{"formula": "zinc blende LiBr", "case": "S_Br defect, 1 in 27", "xc": "r2SCAN", "total spin magnetic moment of the cell [μB]": 1, "largest atomic spin magnetic moment [μB]": 0.614}
{"formula": "tetragonal KInTe2(100) surface", "sg": "I4/mcm", "case": "4.3 Å film", "xc": "r2SCAN", "CBM depth below vacuum [eV]": 3.30}
{"formula": "trigonal La3N2S", "sg": "P-3m1", "case": "neutral V_S defect, 24-atom cell", "xc": "r2SCAN", "mean outward relaxation of the nearest neighbours around the defect [Å]": -0.002, "max. displacement of host atoms [Å]": 0.080}
{"formula": "trigonal Ti3Co2Cu(10-10) surface", "sg": "P-3m1", "case": "10.9 Å film", "xc": "r2SCAN", "remark": "doubtful", "D(E) averaged from about 0.2 eV below to about 0.2 eV above E_F [states/eV per atom]": 0.699, "spin polarisation of the electronic states near the Fermi level [%]": 12.08, "largest atomic spin magnetic moment [μB]": 1.536}